| Compound | Space group | Case | Method | Remark | Result |
|---|---|---|---|---|---|
| Ge3Si | Cm | -3% biaxial strain in the (001) plane | PBEsol | doubtful | strain energy per atom 20.70 meV per atom |
| RbCuTe | P4/nmm | +0.5% biaxial strain in the (001) plane | PET-OMAD-S (machine-learned potential) | - | strain energy per atom 0.250 meV per atom; mean in-plane stress σ∥ (positive = tensile) 0.274 GPa |
| Mo12Pt2AgAl | P2/m, No. 10 | -3% (010) biaxial strain | MACE-MPA-0 (machine-learned potential) | - | strain energy per atom 45.67 meV per atom; mean in-plane stress σ∥ (positive = tensile) -16.61 GPa |
| Mg7ZnO8 | Cmmm | -2.25% uniaxial strain along [100] | PET-OMAD-S+D3(BJ) (machine-learned potential) | - | strain energy per atom 4.884 meV per atom; longitudinal stress in uniaxial tension (+) or compression (−) -7.747 GPa |
| D023 zirconium trialuminide | I4/mmm, No. 139 | (001) biaxial strain, ε∥ = +4.5%, ε⊥ = 0 | EAM (force field) | - | strain energy per atom 23.84 meV per atom; mean in-plane stress σ∥ (positive = tensile) 3.367 GPa |
| NiMn | R-3m, No. 166 | (0001) biaxial strain, ε∥ = +3%, ε⊥ = 0 | MACE-MPA-0 (machine-learned potential) | - | strain energy per atom 10.75 meV per atom; mean in-plane stress σ∥ (positive = tensile) 4.483 GPa |
| aluminum nitride | - | +0.75% (0001) biaxial strain | r2SCAN | - | strain energy per atom 1.756 meV per atom; mean in-plane stress σ∥ (positive = tensile) 3.558 GPa |
| Li5NCl2 | R-3m, No. 166 | +1.5% [1-100] uniaxial strain, lateral dimensions fixed | r2SCAN | - | strain energy per atom 0.815 meV per atom; longitudinal stress in uniaxial tension (+) or compression (−) 1.254 GPa |
| selenium | P3121, No. 152 | -1% (0001) biaxial strain | vdW-DF2 | - | strain energy per atom 0.507 meV per atom; mean in-plane stress σ∥ (positive = tensile) -0.267 GPa |
| W3Mo4 | Fmmm, No. 69 | +0.8% (001) biaxial strain | CHGNet 0.3.0 (machine-learned potential) | - | strain energy per atom 1.579 meV per atom; mean in-plane stress σ∥ (positive = tensile) 1.926 GPa |
| NbCoTe2 | - | nanosheet, biaxially strained in plane by -2% | r2SCAN | - | strain energy per atom 9.148 meV per atom; avg. in-plane σ2D (tension > 0) -2.529 N/m |
| hexagonal barium titanate | - | (0001) biaxial strain, ε∥ = -3%, ε⊥ = 0 | MACE-MPA-0 (machine-learned potential) | - | strain energy per atom 28.01 meV per atom; mean in-plane stress σ∥ (positive = tensile) -11.88 GPa |
| Fe9Pt2Pd | P4/mmm | +4.5% biaxial strain in the (100) plane | EAM (force field) | - | strain energy per atom -9.936 meV per atom; mean in-plane stress σ∥ (positive = tensile) -6.688 GPa |
| GaAlO3 | R3c | -3% uniaxial strain along [0001] | revPBE+D3 | - | strain energy per atom 9.005 meV per atom; longitudinal stress in uniaxial tension (+) or compression (−) -10.37 GPa |
| GeBiSbS4 | R3m, No. 160 | (0001) biaxial strain, ε∥ = +2%, ε⊥ = 0 | rev-vdW-DF2 | - | strain energy per atom 6.516 meV per atom; mean in-plane stress σ∥ (positive = tensile) 2.230 GPa |
| SnGeSi2O8 | C2 | +3.6% biaxial strain in the (001) plane | MACE-MPA-0 (machine-learned potential) | - | strain energy per atom 6.568 meV per atom; mean in-plane stress σ∥ (positive = tensile) 1.698 GPa |